crystal & symmetry & functional & remark & ω$_{max}$(Γ) [1/cm] \\
\hline
Hf$_2$PtSe$_6$ & R$\bar{3}$, rhombohedral & HSE06+D3(BJ) & without LO-TO splitting & 238 \\
C$_3$GeSi$_6$ & R3m, rhombohedral & DFT-PBEsol & without LO-TO splitting & 769 \\
CdSb$_2$ & Pna2$_1$, orthorhombic & PET-OMAD-S (machine-learned potential) & without LO-TO splitting & 177 \\
BaRuF$_6$ & R$\bar{3}$m, rhombohedral & SevenNet-l3i5 (machine-learned potential) & without LO-TO splitting & 569 \\